Simulation summary

VNb2 (I4/mmm), on the lattice of VMo2; DFT-PBEsol; calculated band gap: 0.00 eV